Q: What does r2SCAN shifted to the HSE06 gap give for Be1 O2 Rb2 in P21/c?
A: The zero-frequency electronic refractive index is 1.64, the clamped-ion dielectric permittivity ε(∞) is 2.70, the n(589 nm) is 1.66, the double refraction at long wavelengths is 0.019, the birefringence Δn at 589 nm is 0.023 and the constringence is 43.

Q: What does r2SCAN+U shifted to the HSE06 gap give for Ag1 Cl8 Li2 U1 in P-1?
A: The zero-frequency electronic refractive index is 1.79, the clamped-ion dielectric permittivity ε(∞) is 3.22, the n(589 nm) is 1.95, the double refraction at long wavelengths is 0.113, the birefringence Δn at 589 nm is 0.363 and the photon energy at which the direct absorption coefficient reaches 1 μm⁻¹ is 2.20 eV.

Q: What does r2SCAN shifted to the HSE06 gap give for Cu1 O7 Ra2 Si2 in P-421m?
A: The zero-frequency electronic refractive index is 1.70, the clamped-ion dielectric permittivity ε(∞) is 2.88, the n(589 nm) is 1.72, the double refraction at long wavelengths is 0.042, the birefringence Δn at 589 nm is 0.055 and the constringence is 37.

Q: What does r2SCAN+rVV10 shifted to the HSE06 gap give for C22H40N10O8 in P-1?
A: The zero-frequency electronic refractive index is 1.68, the clamped-ion dielectric permittivity ε(∞) is 2.84, the n(589 nm) is 1.72, the double refraction at long wavelengths is 0.215, the birefringence Δn at 589 nm is 0.244 and the constringence is 27.

Task: estimate the r2SCAN+rVV10 shifted to the HSE06 gap result for Cl1 I2 In1 Pb1 in Cmcm.
Answer: zero-frequency electronic refractive index 2.47, clamped-ion dielectric permittivity ε(∞) 6.11, n(589 nm) 2.70, double refraction at long wavelengths 0.199, birefringence Δn at 589 nm 0.280 and constringence 7.8

Task: estimate the r2SCAN+U shifted to the HSE06 gap result for Li4FeAlO6 in C2.
Answer: zero-frequency electronic refractive index 2.32, clamped-ion dielectric permittivity ε(∞) 5.38, n(589 nm) 2.56, double refraction at long wavelengths 0.172, birefringence Δn at 589 nm 0.242 and constringence 5.7

Q: What does r2SCAN shifted to the HSE06 gap give for K4 N8 Ti1 U3 in C2?
A: The zero-frequency electronic refractive index is 2.38, the clamped-ion dielectric permittivity ε(∞) is 5.68, the n(589 nm) is 2.55, the double refraction at long wavelengths is 0.483, the birefringence Δn at 589 nm is 0.652 and the photon energy at which the direct absorption coefficient reaches 1 μm⁻¹ is 2.59 eV.

Q: What does r2SCAN shifted to the HSE06 gap give for SrMgP2O7 (strontium magnesium pyrophosphate) in P21/c?
A: The zero-frequency electronic refractive index is 1.60, the clamped-ion dielectric permittivity ε(∞) is 2.55, the n(589 nm) is 1.61, the double refraction at long wavelengths is 0.013, the birefringence Δn at 589 nm is 0.014 and the constringence is 84.

Q: What does r2SCAN+rVV10 shifted to the HSE06 gap give for Ba4SbAsCl2 in P2/m?
A: The zero-frequency electronic refractive index is 2.47, the clamped-ion dielectric permittivity ε(∞) is 6.11, the n(589 nm) is 2.76, the double refraction at long wavelengths is 0.016, the birefringence Δn at 589 nm is 0.228 and the photon energy at which the direct absorption coefficient reaches 1 μm⁻¹ is 1.52 eV.

Task: estimate the r2SCAN shifted to the HSE06 gap result for Cs2NaCo(CN)6 (cesium sodium hexacyanocobaltate(III)) in P21/c.
Answer: zero-frequency electronic refractive index 1.61, clamped-ion dielectric permittivity ε(∞) 2.58, n(589 nm) 1.62, double refraction at long wavelengths 0.003, birefringence Δn at 589 nm 0.004 and constringence 53

Q: What does r2SCAN+U shifted to the HSE06 gap give for CaCoF6 in R-3?
A: The zero-frequency electronic refractive index is 1.64, the clamped-ion dielectric permittivity ε(∞) is 2.70, the n(589 nm) is 1.68, the double refraction at long wavelengths is 0.004, the birefringence Δn at 589 nm is 0.005 and the constringence is 23.

Q: What does r2SCAN+rVV10 shifted to the HSE06 gap give for Ca4 I5 P1 in C2/m?
A: The zero-frequency electronic refractive index is 2.10, the clamped-ion dielectric permittivity ε(∞) is 4.41, the n(589 nm) is 2.21, the double refraction at long wavelengths is 0.012, the birefringence Δn at 589 nm is 0.025 and the constringence is 13.

Q: What does r2SCAN+rVV10 shifted to the HSE06 gap give for Cs2 Pa1 Rb1 Se4 in P2/m?
A: The zero-frequency electronic refractive index is 2.17, the clamped-ion dielectric permittivity ε(∞) is 4.72, the n(589 nm) is 2.36, the double refraction at long wavelengths is 0.203, the birefringence Δn at 589 nm is 0.282 and the photon energy at which the direct absorption coefficient reaches 1 μm⁻¹ is 2.50 eV.

Task: estimate the r2SCAN shifted to the HSE06 gap result for ordered AgIn0.5Ga0.5O2 in P-3m1.
Answer: zero-frequency electronic refractive index 2.20, clamped-ion dielectric permittivity ε(∞) 4.82, n(589 nm) 2.28, double refraction at long wavelengths 0.082, birefringence Δn at 589 nm 0.107 and photon energy at which the direct absorption coefficient reaches 1 μm⁻¹ 3.72 eV

Task: estimate the r2SCAN shifted to the HSE06 gap result for F7 Hg1 Na3 in Cm.
Answer: zero-frequency electronic refractive index 2.19, clamped-ion dielectric permittivity ε(∞) 4.79, n(589 nm) 2.00, double refraction at long wavelengths 0.660, birefringence Δn at 589 nm 0.435 and photon energy at which the direct absorption coefficient reaches 1 μm⁻¹ 1.16 eV

Task: estimate the r2SCAN+rVV10 shifted to the HSE06 gap result for Cd1 Cl8 Tl6 in Fm-3m.
Answer: zero-frequency electronic refractive index 1.97, clamped-ion dielectric permittivity ε(∞) 3.89, n(589 nm) 2.04, constringence 18, photon energy at which the direct absorption coefficient reaches 1 μm⁻¹ 3.36 eV and theoretical absorption edge offset above E_g 0.11 eV